crystal; symmetry; method; cell volume per atom [A^3/atom]
Ta₂CoP; P2₁/m; r²SCAN; 14
CuCrIrO₆; P-31c; r²SCAN; 10